crystal & symmetry & case & method & remark & electron affinity [eV] \\
\hline
monoclinic Mg3Hf2TiN6 & C2/m & (100) slab, film thickness 19.8 Å & optB86b-vdW & - & 3.2 \\
Li2BaSrSb2 & P-3m1 & (11-20) surface, 7.2 Å film & DFT-PBEsol & - & 2.9 \\
trigonal SrMg2P2O8 & P-3 & (10-11) slab, film thickness 7.8 Å & HSE12s & - & 1.6 \\
Ca3PbH2 & Cmcm & (110) surface, 20.8 Å film & DFT (LDA) & - & 3.0 \\
orthorhombic Sr3Cu2O5 & Immm & (010) slab, film thickness 7.8 Å & DFT-r2SCAN & - & 3.6 \\
tetragonal KLiS & P4/nmm & (100) slab, film thickness 17.1 Å & r2SCAN+rVV10 & - & 1.3 \\
In2GaPSb2 & P3m1 & (11-20) surface, 6.5 Å film & DFT-r2SCAN & - & 4.5 \\
tetragonal AgZnAsO4 & I-4 & (100) slab, film thickness 5.0 Å & DFT-PBEsol & - & 4.3 \\
tetragonal Pb5SSe2Te2 & I4mm & (100) slab, film thickness 9.3 Å & DFT-r2SCAN & - & 3.6 \\
rhombohedral K2Na2HgAs2 & R-3m & (11-20) slab, film thickness 5.3 Å & HISS & - & 1.8 \\
orthorhombic CdHgSSe & Pmn21 & (100) slab, film thickness 6.3 Å & HISS & - & 4.0 \\
rhombohedral AlBAs2 & R3m & (11-20) slab, film thickness 9.2 Å & DFT (LDA) & - & 4.7 \\
WMo2SSe5 & Cm & sheet, 1 layer & DFT (LDA) & doubtful & 4.1 \\
RbTlS & P3m1 & (11-20) surface, 4.3 Å film & BLYP+D3 & - & 1.2 \\
orthorhombic K2TlPO4 & Imm2 & (100) slab, film thickness 8.5 Å & DFT-HSE06 & - & 2.6 \\
SnSeTe & Pnma & (010) surface, 8.0 Å film & rMGGAC & - & 4.4 \\